Simulation summary

* benzaldehyde adsorbed on bare Cu(111), molecular adsorption, coverage 1.14 nm⁻²: r2SCAN+rVV10 min. d(C–Cu), adsorbate C to surface Cu 2.17 angstrom, min. d(O–Cu), adsorbate O to surface Cu 2.04 angstrom, largest Δr(C–O) upon adsorption 0.065 angstrom, largest Δr(C–C) upon adsorption 0.039 angstrom